DFT results

Within HSE06, Y2Mg3SiGe (space group P-1) (remark: doubtful: it includes the strain energy of another functional's geometry) is found to have a ΔH_mix relative to Y₂Mg₃Si₂ (C2/m) and Y₂Mg₃Ge₂ (C2/m) of 2.618 meV/atom.